Simulation summary

When a C atom (bonded to H and 2 C, and to 2 Ir of the surface; C-C 1.45 to 1.48 Å, C-surface Ir 2.14 to 2.34 Å) of intact adsorbed CoCp2 on bare Ir(111) slab (coverage 0.98 × 10¹⁴ cm⁻²) is calculated with r2SCAN ΔSCF on r2SCAN+rVV10 geometries (remark: its lab check passed, but had no case like this; partly dissociated, with a bond stretched by over 18%), the core-level C 1s binding energy (from the Fermi level, calibrated to one measured line) is 284.75 eV. We ran PBEsol on rescaled r2SCAN geometries (VASP) on aluminum at a substitutional germanium site at the extrinsic stacking fault on the (111) plane in Ge [Fd-3m] (defect charge of -1) (remark: not checked against measurements) and found that its segregation energy (on the site nearest the fault plane, negative if bound) is 0.004 eV and its segregation energy (on the lowest site near the fault, negative if bound) is 0.006 eV. When HfCl<sub>3</sub>* on Hf/N-terminated HfN(100) is calculated with optB88-vdW//rev-vdW-DF2 (remark: the same calculation in rev-vdW-DF2 missed its lab check), the adsorption energy (negative if bound) is -4.18 eV and the formation energy (against Hf(s), HCl(g) and H2(g)) is -6.97 eV. We ran transition-state theory on ωB97M-V//r2SCAN+rVV10 on the reaction SiH2Cl* + H* → SiH2* + HCl(g) (elimination from an adsorbed fragment; the group's Cl leaves with the other site's H, and its Si atom bonds to that site) at two neighbouring rebonded atoms at a step's foot (Si-SiH2Cl and Si-H) on otherwise hydrogen-terminated Si(001) 2x1 surface with rebonded SB-type steps (periodic surface cell, 4.73 nm²) (remark: not checked against measurements) and found that its log10 of the rate constant of crossing the barrier in s⁻¹ (400 °C) is -9.7, its log10 of the rate constant of crossing the barrier in s⁻¹ (600 °C) is -4.5, its log10 of the rate constant of crossing the barrier in s⁻¹ (800 °C) is -1.2 and its log10 of the rate constant of crossing the barrier in s⁻¹ (1000 °C) is 1.1. When a Ni interstitial (Ni<sub>i</sub>) in molybdenite (MoS<sub>2</sub>) [P6<sub>3</sub>/mmc] (under the most favourable growth conditions for the dopant, Δμ_Ni = 0 eV relative to the elemental phase) is calculated with r2SCAN+rVV10 with HSE06 band edges (remark: a lower state may be missing; not checked against measurements), the formation energy with Fermi level at valence band top (charge +1) is 0.16 eV, the formation energy with Fermi level at valence band top (charge 0) is 0.35 eV and the formation energy with Fermi level in mid gap is 0.35 eV. When a slab model of the orthorhombic Pca21 ZrO<sub>2</sub> (001) surface (free-standing, 6 cation layers) (polar axis [001], substitutions of 2 F for one O, 2 per side per 27 Å², surfaces named by the polarization before relaxation) is calculated with r2SCAN+rVV10 (remark: not checked against measurements; the film left that phase as it relaxed, and what it became depends on the search), the mean bond length in cation layer 1 (counted from the polarization's positive face) is 2.096 Å, the mean bond length in cation layer 2 (counted from the polarization's positive face) is 2.130 Å, the mean bond length in cation layer 3 (counted from the polarization's positive face) is 2.127 Å, the mean bond length in cation layer 4 (counted from the polarization's positive face) is 2.127 Å, the mean bond length in cation layer 5 (counted from the polarization's positive face) is 2.130 Å and the mean bond length in cation layer 6 (counted from the polarization's positive face) is 2.096 Å. We ran DFT-r2SCAN on Al at the coincidence-site-lattice interface Rh(111)/bcc Ta(110) (one solute atom per 0.75 nm², with Ta strained -0.4% and -2.4% to fit a 6:5 surface-cell match at 19.5° rotation) (remark: not checked against measurements; an idealized interface, with no sites tried inside the Ta; the host has moments that may be an artifact; the conductor would break within itself first) and found that its free-surface segregation energy from a substitutional site in bulk Rh (negative if bound) (solute on the Ta fracture surface) is 1.87 eV. When the gas-phase dissociative electron attachment e⁻ + GaMe(NMe2) → GaMe + NMe2⁻ is calculated with r2SCAN-D4//ωB97X-D3(BJ) (remark: not checked against measurements), the thermochemical threshold energy at 0 K is 1.18 eV. When the reaction [C2H5O]* + HfCp(NMe2)3 → NMe2* + [C2H5O]Hf(C5H5)(NMe2)2 (HfCp(NMe2)3 = (cyclopentadienyl)tris(dimethylamido)hafnium) at a full inhibitor layer of ethanol (bound by EtOH + OH* → C2H5O* + H2O; 5.9 per nm²) on non-crystalline HfO<sub>2</sub> with 6.7 surface OH groups per square nanometer (simulation cell cross-section 1.19 nm²) is calculated with r2SCAN+rVV10 (remark: not checked against measurements; a higher saddle may lie on the way; from a constrained structure, not a true saddle; one patch of a glass that a learned potential made; the constraint may raise the top), the transition-state energy (relative to the separated reactants) is 2.41 eV and the activation barrier (from the adsorbed state) is 3.19 eV. We ran RPBE on rescaled PBEsol geometries on the (501) surface of Al [Fm-3m] (stepped surface with (100) terraces, unreconstructed) (remark: not checked against measurements) and found that its surface energy is 0.92 J/m2. In the lab, Al (Fm-3m) shows a mean surface energy of 0.98 J/m² (crystal-vapor). When a freestanding 4.01-nm-thick (110)-oriented thin film of Mo [Im-3m] (18-layer slab at 300 K, current in the [1-1-1] direction, from site projections within atomic spheres) is calculated with DFT-r2SCAN, the share of the ballistic conductance carried by surface states (over 75% of their weight within 5 Å of the surface) is 13 %. When the gas-phase reaction TaF4(NiPr2) → TaF4(NHiPr) + propene is calculated with ωB97M-V//PBE0-D3(BJ) (remark: not checked against measurements), the reaction enthalpy at 298 K is 66.7 kJ/mol, the Gibbs energy of reaction at 298 K and 1 bar is 11 kJ/mol, the Gibbs energy of reaction at 500 K and 1 bar is -29 kJ/mol and the Gibbs energy of reaction at 700 K and 1 bar is -68 kJ/mol. We ran DFT-r2SCAN on a Zn atom (bonded to 5 O; to 4 O without the defect; 3.46 Å from the defect) at an O vacancy holding two H (charge +2; as one H on metal and a hydroxyl; the missing O was bonded to 1 In, 1 Ga and 2 Zn; nearest metals Ga at 1.8 Å, Zn at 2.1 Å, In at 2.3 Å, Zn at 2.5 Å and Zn at 3.3 Å) in a-InGaZnO<sub>4</sub> cooled at a rate of 270 × 10¹² K/s (remark: not checked against measurements; a learned potential made the glass; without the cell's charged background, about 0.2 eV higher per unit of positive charge; with the core hole its sign may differ) and found that its initial-state Zn 1s binding-energy shift (relative to its element's mean in the defect-free film) is -0.31 eV and its initial-state Zn 1s binding-energy shift (relative to the same atom without the defect) is -0.03 eV. When B on N's site in h-BN [P63/mmc] (at the measured lattice, charge -2) is calculated with DFT-r2SCAN (remark: such values missed their lab check), the initial-state N 1s binding-energy shift from the perfect crystal (mean over 6 atoms 2.7 Å from the defect's centre) is -2.02 eV and the initial-state N 1s binding-energy shift from the perfect crystal (mean over 3 atoms 2.8 Å from the defect's centre) is -2.43 eV. We ran DFT-HSE06 on H interstitial in amorphous In-Ga-Zn-O (In:Ga:Zn = 5:1:3) (168-atom supercell, sample 6, E<sub>F</sub> at the CBM, referenced to ½H<sub>2</sub>) (remark: a learned potential made the glass; not checked against measurements) and found that its formation energy at the most stable site (charge +1) is -1.39 eV, its formation energy at the most stable site (charge -1, counting only the hydride at -1) is 1.04 eV and its formation energy at the most stable site (charge -1, as a hydroxyl beside two trapped electrons) is 0.33 eV. When a slab model of the orthorhombic Pca21 Hf<sub>0.5</sub>Zr<sub>0.5</sub>O<sub>2</sub> (101) surface (free-standing, 8 cation layers) (polar axis along c, alternating Hf and Zr planes, 4 H<sub>2</sub>O adsorbed per 37 Å² surface cell on each side) is calculated with r2SCAN+rVV10 (remark: not checked against measurements; it may have no barrier to the lower form; only metastable), the mean Bader charge of H2O bound to no cations (at the polarization's negative face) is -0.01 e, the mean bond length of H2O bound to 1 cation (at the polarization's negative face) is 2.26 Å and the mean Bader charge of H2O bound to 1 cation (at the polarization's negative face) is -0.01 e. When TiO<sub>2</sub> (anatase, 8 f.u.) with 2 of the Ti sites occupied by Y and 1 of the O sites vacant (most stable arrangement identified, P1 cell fully relaxed at 0 GPa, ideal anatase axis convention with a ≤ b) is calculated with DFT (LDA) (remark: not checked against measurements; the anatase cell is probably only metastable; the anatase cell is partly reconstructed), the lattice constant a is 3.591 Å, the lattice constant b is 3.750 Å, the lattice constant c is 10.485 Å, the volume per formula unit is 35.14 Å³ and the largest deviation of a cell angle from 90° is 4.6 degrees. We ran HSE06 on r2SCAN+rVV10 geometries on zinc blende GaN co-doped with 12.5% Ca and 12.5% Zr on the cation sites (fully relaxed, single Ga<sub>36</sub>Ca<sub>6</sub>Zr<sub>6</sub>N<sub>48</sub> SQS) (remark: not checked against measurements; sensitive to the k-mesh or electronic state) and found that its energy relative to the wurtzite phase is 44.6 meV per formula unit. When an Al atom (in C3H8AlO2; bonded to 2 O, and to 3 O of the surface) of the adsorbed product of the step O-AlMe(OiPr)* + H2O → O-Al(OH)(OiPr)* + CH4 (earlier: AlMe2(OiPr) monomer binds at O-H and loses Me as CH4) on hydroxylated α-Al<sub>2</sub>O<sub>3</sub>(0001) surface with 15.3 bridging OH groups per nm² (coverage 0.73 × 10¹⁴ cm⁻²) is calculated with r2SCAN+rVV10 (remark: the product may have lower forms), the shortest bond length Al-O is 1.74 Å, the longest bond length Al-O is 1.81 Å, the shortest bond length Al-O (to the surface) is 1.77 Å, the longest bond length Al-O (to the surface) is 2.12 Å and the height above the adsorbate-free surface's top heavy atom is 1.2 Å. We ran DD-RSH-CAM on Ru on the Si site (Ru<sub>Si</sub>) in zinc-blende GeSi [F-43m] (remark: less sure for a partly filled d or f shell; a charge may not be stable) and found that its transition level above valence band (0/-1) is 0.96 eV and its transition level below conduction band (0/-1) is 0.05 eV. When gaseous SH(OEt) (name: ethoxohydridosulfur) is calculated with ωB97M-V//ωB97X-D3(BJ), the S 3p share of the extra electron's orbital in the relaxed anion is 86 %, the O 2p share of the extra electron's orbital in the relaxed anion is 9 % and the root-mean-square radius of the extra electron's orbital in the relaxed anion is 1.6 Å. When the reaction cyclo[C(CH2CH3)(O)CHCHCHCHCH]* → PhEt* + O* on Ru(0001) (PhEt: ethylbenzene) is calculated with harmonic transition-state theory on optB88-vdW//rev-vdW-DF2 (remark: the same calculation in rev-vdW-DF2 missed its lab check on barriers), the log10 of the forward rate constant in s⁻¹ (200 °C) is 9.5, the log10 of the forward rate constant in s⁻¹ (300 °C) is 10.1, the log10 of the forward rate constant in s⁻¹ (400 °C) is 10.6 and the log10 of the backward rate constant in s⁻¹ (300 °C, per site at unit coverages) is -2.7. We ran LAK on r2SCAN geometries on an In atom (bonded to 5 O; to 6 O without the defect; 2.60 Å from the defect) at an O vacancy holding two H (charge 0; as two H on metals; the missing O was bonded to 2 In, 1 Ga and 1 Zn; nearest metals Zn at 1.9 Å, In at 2.2 Å, Ga at 2.3 Å, In at 2.6 Å and Zn at 3.1 Å) in amorphous multicomponent oxide with In, Ga and Zn cations in a mole ratio of 2:1:2 (remark: such values missed their lab check, which had only other elements; a learned potential made the glass; includes a lasting rearrangement of the glass) and found that its quadrupole coupling C_Q of ¹¹⁵In is 159 MHz. We ran DFT-HSE06 on Mo on the Al site (Mo<sub>Al</sub>) in YAG (Y<sub>3</sub>Al<sub>5</sub>O<sub>12</sub>) (Wyckoff 16a site, 6-fold coordinated by O, mean neighbour distance 1.92 Å) and found that its emission width at 300 K (hole capture at charge 0) is 0.72 eV.